Simulation summary

At the r²SCAN level, chlorine diffusion along the CSL heterointerface of Mo(110) and N-terminated TaN(0001) in the WC structure (matched at 15:14 surface cells, rotated by 0.4°, TaN strained by 1.4% and -0.7%) (remark: this method missed its lab check; an idealized interface) shows an activation energy including any defect formation (along [-111]) of 3.88 eV, an activation energy including any defect formation (along [1-12]) of 2.83 eV, an activation energy in the easiest direction minus the bulk's of -0.23 eV and an activation energy in the easiest direction minus the bulk's, plus the segregation energy of -1.75 eV.
According to r²SCAN, nitrogen diffusion along the Σ5 (310)[001] symmetric tilt grain boundary in fcc copper (remark: this method missed its lab check) has an activation energy including any defect formation (along [001]) of 0.64 eV, an activation energy including any defect formation (along [1-30]) of 1.03 eV, an activation energy in the easiest direction minus the bulk's of -0.44 eV and an activation energy in the easiest direction minus the bulk's, plus the segregation energy of -1.36 eV.
According to RPBE, manganese diffusion along the Σ5 (310)[001] symmetric tilt grain boundary in fcc iridium (remark: the same calculation in r2SCAN missed its lab check; may depend on the cell's width) has an activation energy including any defect formation (along [001]) of 1.92 eV, an activation energy in the easiest direction minus the bulk's of -2.07 eV and an activation energy in the easiest direction minus the bulk's, plus the segregation energy of -2.16 eV.
At the RPBE level, F diffusing along the Σ11 (113)[1$\bar{1}$0] STGB of fcc Rh (remark: the same calculation in r2SCAN missed its lab check) shows an activation energy including any defect formation (along [1-10]) of 1.51 eV, an activation energy including any defect formation (along [33-2]) of 2.01 eV, an activation energy in the easiest direction minus the bulk's of -0.81 eV and an activation energy in the easiest direction minus the bulk's, plus the segregation energy of -1.54 eV.
According to PBEsol, Ge diffusion in bulk hcp Ru (remark: the same calculation in r2SCAN missed its lab check) has an activation energy including any defect formation of 4.74 eV.
According to r²SCAN, Mo diffusion along the coincidence interface of Rh(111) with Al-terminated α-Al2O3(0001) (matched at 3:1 surface cells, rotated by 30°, Al2O3 strained by -2.2% and -2.2%) (remark: this method missed its lab check; an idealized interface; the cell's two interfaces act on each other across the thin layer) has an activation energy including any defect formation (along [-101]) of 2.69 eV, an activation energy including any defect formation (along [1-21]) of 2.69 eV, an activation energy in the easiest direction minus the bulk's of -1.25 eV and an activation energy in the easiest direction minus the bulk's, plus the segregation energy of -1.53 eV.
According to r2SCAN+rVV10, S diffusion along the coincidence interface of Cu(111) with two sheets of graphene (matched at 12:13 surface cells, rotated by 16.1°, graphene strained by -1.5% and -1.5%) (remark: the same calculation in r2SCAN missed its lab check; an idealized interface) has an activation energy including any defect formation (along [-101]) of 0.99 eV, an activation energy including any defect formation (along [1-21]) of 0.99 eV, an activation energy in the easiest direction minus the bulk's of -0.61 eV and an activation energy in the easiest direction minus the bulk's, plus the segregation energy of -2.12 eV.
According to r²SCAN, lateral Mg diffusion within the coincidence-lattice interface of Cu(111) on Ti-terminated TiN(111) (matched at 4:3 surface cells, rotated by 30°, TiN strained by -2.4% and -2.4%) (remark: this method missed its lab check; an idealized interface) has an activation energy including any defect formation (along [-101]) of 1.47 eV, an activation energy including any defect formation (along [1-21]) of 1.47 eV, an activation energy in the easiest direction minus the bulk's of -0.32 eV and an activation energy in the easiest direction minus the bulk's, plus the segregation energy of -0.33 eV.
At the PBEsol level, N diffusion along the coincidence interface of Ru(0001) with β-Si3N4(0001) (matched at 25:3 surface cells, rotated by 30°, Si3N4 strained by 2.6% and 2.6%) (remark: the same calculation in r2SCAN missed its lab check; an idealized interface) shows an activation energy including any defect formation (along [2-1-10]) of 2.19 eV, an activation energy including any defect formation (along [01-10]) of 2.19 eV, an activation energy in the easiest direction minus the bulk's of 1.13 eV and an activation energy in the easiest direction minus the bulk's, plus the segregation energy of -0.91 eV.
According to r²SCAN, Mo diffusion along the coincidence interface of Ir(111) with Ti-terminated TiN(111) (matched at 16:13 surface cells, rotated by 13.9°, TiN strained by 0.8% and 0.8%) (remark: this method missed its lab check; an idealized interface; metastable, as the host can rebuild around the defect) has an activation energy including any defect formation (along [-101]) of 4.13 eV, an activation energy including any defect formation (along [1-21]) of 4.13 eV, an activation energy in the easiest direction minus the bulk's of -0.50 eV and an activation energy in the easiest direction minus the bulk's, plus the segregation energy of -0.27 eV.
At the r²SCAN level, Ni diffusion along the coincidence interface of Rh(111) with β-Si$_{3}$N$_{4}$(0001) (matched at 25:3 surface cells, rotated by 30°, Si3N4 strained by 2% and 2%) (remark: this method missed its lab check; an idealized interface) shows an activation energy including any defect formation (along [-101]) of 2.68 eV, an activation energy including any defect formation (along [1-21]) of 2.68 eV, an activation energy in the easiest direction minus the bulk's of -0.76 eV and an activation energy in the easiest direction minus the bulk's, plus the segregation energy of -1.09 eV.
According to r²SCAN, O diffusion along the coincidence interface of Ir(111) with O-terminated α-quartz SiO2(0001) (matched at 13:4 surface cells, rotated by 13.9°, SiO2 strained by -0.4% and -0.4%) (remark: this method missed its lab check; an idealized interface; metastable, as the host can rebuild around the defect; may depend on the cell's width) has an activation energy including any defect formation (along [-101]) of 1.51 eV, an activation energy including any defect formation (along [1-21]) of 1.51 eV, an activation energy in the easiest direction minus the bulk's of -1.35 eV and an activation energy in the easiest direction minus the bulk's, plus the segregation energy of -4.27 eV.
According to PBEsol, Re migration along a Σ3 [1$\bar{1}$0](112) symmetric tilt boundary of bcc-W (remark: the same calculation in r2SCAN missed its lab check) has an activation energy including any defect formation (along [1-10]) of 4.72 eV, an activation energy including any defect formation (along [11-1]) of 4.56 eV, an activation energy in the easiest direction minus the bulk's of -0.38 eV and an activation energy in the easiest direction minus the bulk's, plus the segregation energy of -0.63 eV.
According to r²SCAN, H diffusion along the coincidence interface of Ru(0001) with O-terminated α-quartz SiO2(0001) (matched at 13:4 surface cells, rotated by 13.9°, SiO2 strained by -0.9% and -0.9%) (remark: this method missed its lab check; an idealized interface; metastable, as the host can rebuild around the defect; some host atoms leave their sites in the lowest form) has an activation energy including any defect formation (along [2-1-10]) of 1.63 eV, an activation energy including any defect formation (along [01-10]) of 1.63 eV, an activation energy in the easiest direction minus the bulk's of 1.11 eV and an activation energy in the easiest direction minus the bulk's, plus the segregation energy of -0.22 eV.
According to RPBE, lateral Au diffusion within the coincidence-lattice interface of Rh(111) on Ti-terminated TiN(111) (matched at 16:13 surface cells, rotated by 13.9°, TiN strained by -0.4% and -0.4%) (remark: the same calculation in r2SCAN missed its lab check; an idealized interface; metastable, as the host can rebuild around the defect) has an activation energy including any defect formation (along [-101]) of 2.90 eV, an activation energy including any defect formation (along [1-21]) of 2.90 eV, an activation energy in the easiest direction minus the bulk's of -0.29 eV and an activation energy in the easiest direction minus the bulk's, plus the segregation energy of -0.60 eV.
According to PBEsol, C diffusion along the coincidence interface of Ru(0001) with N-terminated WC-type TaN(0001) (matched at 16:13 surface cells, rotated by 13.9°, TaN strained by 2.2% and 2.2%) (remark: the same calculation in r2SCAN missed its lab check; an idealized interface) has an activation energy including any defect formation (along [2-1-10]) of 1.65 eV, an activation energy including any defect formation (along [01-10]) of 1.65 eV, an activation energy in the easiest direction minus the bulk's of 0.07 eV and an activation energy in the easiest direction minus the bulk's, plus the segregation energy of -0.53 eV.
According to r²SCAN, P diffusion along the coincidence interface of Ru(0001) with Si-terminated 3C-SiC(111) (matched at 4:3 surface cells, rotated by 30°, SiC strained by 1.4% and 1.4%) (remark: this method missed its lab check; an idealized interface) has an activation energy including any defect formation (along [2-1-10]) of 2.53 eV, an activation energy including any defect formation (along [01-10]) of 2.53 eV, an activation energy in the easiest direction minus the bulk's of -1.09 eV and an activation energy in the easiest direction minus the bulk's, plus the segregation energy of -2.11 eV.
At the PBEsol level, nitrogen migration along a Σ5 [001](210) symmetric tilt grain boundary of bcc-Mo (remark: the same calculation in r2SCAN missed its lab check) shows an activation energy including any defect formation (along [1-20]) of 1.71 eV.
At the PBEsol level, C diffusion along the coincidence interface between Rh (111) and Ti (0001) (matched at 16:13 surface cells, rotated by 13.9°, Ti strained by 1.6% and 1.6%) (remark: the same calculation in r2SCAN missed its lab check; an idealized interface; metastable, as the host can rebuild around the defect; the defect probably lies lower away from the interface) shows an activation energy including any defect formation (along [-101]) of 0.72 eV, an activation energy including any defect formation (along [1-21]) of 0.72 eV, an activation energy in the easiest direction minus the bulk's of -1.10 eV and an activation energy in the easiest direction minus the bulk's, plus the segregation energy of -1.72 eV.
At the r²SCAN level, hydrogen diffusion along the CSL heterointerface of Cu(111) and Ta-terminated TaN(0001) in the WC structure (matched at 4:3 surface cells, rotated by 30°, TaN strained by -0.6% and -0.6%) (remark: this method missed its lab check; an idealized interface) shows an activation energy including any defect formation (along [-101]) of 0.48 eV, an activation energy including any defect formation (along [1-21]) of 0.48 eV, an activation energy in the easiest direction minus the bulk's of 0.12 eV and an activation energy in the easiest direction minus the bulk's, plus the segregation energy of -0.50 eV.
At the PBEsol level, Ti diffusion along the coincidence interface of Mo(001) with TiN(001) (matched at 8:9 surface cells, rotated by 45°, TiN strained by -0.7% and -0.7%) (remark: the same calculation in r2SCAN missed its lab check; an idealized interface) shows an activation energy including any defect formation (along [010]) of 2.41 eV, an activation energy including any defect formation (along [-100]) of 2.41 eV, an activation energy in the easiest direction minus the bulk's of -1.97 eV and an activation energy in the easiest direction minus the bulk's, plus the segregation energy of -2.19 eV.